Simulation summary

rhombohedral MgCdZn₅O₇ in R3m, neutral Vac_{O} (site 2 of 7), 42-atom cell, from the pure elements / PBEsol / defect formation energy 3.85 eV
triclinic BaBiSe₃ in P-1, neutral Vac_{Se} (4-fold site), 30-atom cell, from the pure elements / r2SCAN / defect formation energy 0.51 eV
tetragonal Hf₁₂ZrAl₃ in P4/mmm, neutral Zr_{Al} (site 2 of 2), 32-atom cell, from the pure elements / SCAN+rVV10 (remark: doubtful: it includes the strain energy of another functional's geometry) / defect formation energy 1.54 eV
Hg5O4Br2 in Ibam, neutral O vacancy, 44-atom cell, from the pure elements / HSE06 (remark: doubtful: it includes the strain energy of another functional's geometry) / defect formation energy 0.96 eV
MgSnSi₂O₆, neutral Vac_{O} (next to 1 Mg and 2 Si) in a sheet, 30-atom cell, from the pure elements / SCAN+rVV10 (remark: doubtful: it includes the strain energy of another functional's geometry) / defect formation energy 6.60 eV
Ba2MnZn2As2O2 in I4/mmm, neutral Zn vacancy, 36-atom cell, from the pure elements / LDA (remark: doubtful: it includes the strain energy of another functional's geometry) / defect formation energy 0.35 eV
trigonal Lu₂O₂S in P-3m1, neutral Oᵢ, 30-atom cell, from the pure elements / r2SCAN / defect formation energy -0.09 eV
monoclinic In₅Ga₂P₅As₂ in Cm, neutral Vac_{As} (next to 3 Ga and 1 In), 42-atom cell, from the pure elements / LDA (remark: doubtful: it includes the strain energy of another functional's geometry) / defect formation energy 3.22 eV
triclinic MgCu₃Zn₉ in P-1, neutral Mg_{Zn} (14-fold site), 26-atom cell, from the pure elements / r2SCAN+D3(BJ) / defect formation energy -0.07 eV
monoclinic Hf₂TiCu₄Si₄ in C2/m, neutral Vac_{Si} (next to 6 Cu, 2 Hf and 1 Ti), 33-atom cell, from the pure elements / MACE-MPA-0 (machine-learned potential) / defect formation energy 1.55 eV
Sb6S2Se3Te4 in P1, neutral Sb-on-S antisite (site 1 of 2), 30-atom cell, from the pure elements / LDA (remark: doubtful: it includes the strain energy of another functional's geometry) / defect formation energy 1.42 eV
tetragonal Ca₂MgPt₄Si₃ in P-4m2, neutral Vac_{Si} (5-fold site), 30-atom cell, from the pure elements / r2SCAN / defect formation energy 2.07 eV
cubic CoZnSb in F-43m, neutral Sbᵢ, 24-atom cell, from the pure elements / LDA (remark: doubtful: it includes the strain energy of another functional's geometry) / defect formation energy 0.96 eV
triclinic In₂AlPAs₂ in P1, neutral Vac_{In} (site 4 of 4), 24-atom cell, from the pure elements / HSE06 (remark: doubtful: it includes the strain energy of another functional's geometry) / defect formation energy 4.56 eV
tetragonal Sc₂AgSi₂ in P4/mbm, neutral Sc_{Ag}, 30-atom cell, from the pure elements / HSE06 (remark: doubtful: it includes the strain energy of another functional's geometry) / defect formation energy -0.45 eV
tetragonal Cs₂InCl₅ in I4mm, neutral Vac_{Cs}, 32-atom cell, from the pure elements / r2SCAN / defect formation energy 6.08 eV
monoclinic Sr₄SSe₃ in P2/c, neutral Vac_{Sr} (next to 2 S and 4 Se), 32-atom cell, from the pure elements / PBEsol (remark: doubtful) / defect formation energy 7.02 eV
monoclinic Cd₃ZnSSe₃ in Pm, neutral Vac_{Zn}, 32-atom cell, from the pure elements / HSE06 (remark: doubtful: it includes the strain energy of another functional's geometry) / defect formation energy 4.59 eV
α-Y2Si2O7 in P-1, neutral O vacancy (site 10 of 14), 44-atom cell, from the pure elements / r2SCAN / defect formation energy 6.23 eV
MgHgSe2 in P1, neutral Se vacancy (site 2 of 4), 32-atom cell, from the pure elements / r2SCAN / defect formation energy 1.67 eV
orthorhombic YCu₂Zn in Pnma, neutral Vac_{Cu} (9-fold site), 32-atom cell, from the pure elements / HSE06 (remark: doubtful: it includes the strain energy of another functional's geometry) / defect formation energy 0.61 eV
tetragonal Sr₂TaNbO₆ in P4/mmm, neutral Nb_{Sr}, 40-atom cell, from the pure elements / TM (remark: doubtful: it includes the strain energy of another functional's geometry) / defect formation energy 5.14 eV
tetragonal GaAl₇P₈ in P-42m, neutral Vac_{Al} (site 2 of 4), 64-atom cell, from the pure elements / HSE06 / defect formation energy 5.69 eV
trigonal ScAl₂N₃ in P3m1, neutral Vac_{N} (site 4 of 6), 48-atom cell, from the pure elements / optPBE-vdW / defect formation energy 4.93 eV